Simulation summary

1. tetragonal Mg$_{3}$SnSe$_{4}$ [No. 121]: rMS-RPBEl (remark: doubtful) electron effective mass 0.62 m0
2. trigonal V$_{3}$ReW$_{2}$P$_{6}$ [No. 162]: SOGGA formation energy -0.72 eV atom⁻¹
3. HfRhP [P-62m]: r²SCAN formation energy -1.25 eV atom⁻¹
4. ZrNi2Hg3 [P6/mmm]: r²SCAN+rVV10 electronic density of states near the Fermi level (within about 0.2 eV) 0.669 states/eV per atom
5. orthorhombic Ti$_{3}$Pt$_{3}$GeSi$_{2}$ [No. 44]: GW (G₀W₀@r²SCAN) calculated band-gap energy 1.39 eV
6. tetragonal Y$_{2}$ZnIn [No. 123], +2.4% uniaxial deformation along [001]: HSE06 V/N 24.9 Å³/atom
7. monoclinic Mg$_{4}$NbPN$_{6}$ [No. 8]: r²SCAN directionally averaged hole effective mass (harmonic mean) 1.647 m0
8. Rb2CdF2Cl2 [I4/mmm], at 6 GPa: r²SCAN a 4.411 Å, cell length c 14.91 Å, ρ 4.490 g/cc, average nearest-neighbor distance 2.494 Å, shortest Cd–neighbor distance in the first coordination shell 2.205 Å, distance from cadmium to the furthest atom in its first coordination sphere 2.525 Å
9. hexagonal Ba$_{2}$CuAu [No. 194]: HSE06 formation energy -0.39 eV atom⁻¹
10. HfZrS3Se [Pm], +1% uniaxial strain along [001]: TASK calculated band-gap energy 1.59 eV
11. tetragonal LaCu$_{2}$Zn$_{2}$B [No. 123]: MACE-MPA-0 (machine-learned potential) G$_{H}$ 35.98 GPa, Young's modulus E in the Hill approximation 94.06 GPa, second-order elastic constant C$_{11}$ 162.3 GPa, second-order elastic constant C$_{12}$ 33.42 GPa, second-order elastic constant C$_{13}$ 51.23 GPa, second-order elastic constant C$_{33}$ 134.6 GPa
12. trigonal TlMgYCl$_{6}$ [No. 149]: HSE06 Θ$_{D}$ (elastic) 158.9 K
13. K2CdSiTe4 [I-42m], +2.4% shear strain between [110] and [001]: r²SCAN average nearest-neighbor distance 2.841 Å, shortest Cd–neighbor distance in the first coordination shell 2.870 Å, distance from cadmium to the furthest atom in its first coordination sphere 2.874 Å
14. CaPbTe2 [R-3m]: r²SCAN electron effective mass 0.23 m0
15. tetragonal ordered Ga$_{0.2}$Al$_{0.8}$Sb [No. 82]: PBEsol second-order elastic constant C$_{13}$ 39.79 GPa, second-order elastic constant C$_{33}$ 80.79 GPa, second-order elastic constant C$_{44}$ 37.46 GPa, Poisson's ratio (Hill) 0.268, Vickers hardness predicted by an empirical model 4.440 GPa, longitudinal acoustic velocity (polycrystalline average) 4.540 km s⁻¹
16. 2H-tungsten disulfide [No. 194], +2% equibiaxial strain in (0001), other strain components zero: PET-OMAD-S+D3(BJ) (machine-learned potential) E(ε) − E(0) 13.09 meV per atom, half-trace of the in-plane stress tensor (compression negative) 6.096 GPa